Calculated properties

At the HSE06+BSE level, cubic TiZn6O8 (space group Fm-3m, #225) shows a BSE refractive index at 589 nm of 2.211.
According to HSE06+BSE, trigonal Al2LuYO6 (space group P-3m1, #164) (-1% uniaxial deformation along [1-100]) has a BSE refractive index at 589 nm of 1.979.
According to HSE06+BSE, monoclinic MgSr2O2I2 (space group C2/m, #12) (ε_biax = +1% in the (001) plane) has a BSE refractive index at 589 nm of 2.181.
At the HSE06+BSE level, stishovite (SiO2) (space group P42/mnm) shows a BSE refractive index at 589 nm of 1.812. Measurements on SiO2 (P42/mnm) find a refractive index of 1.799 (stishovite, at 589 nm, single value).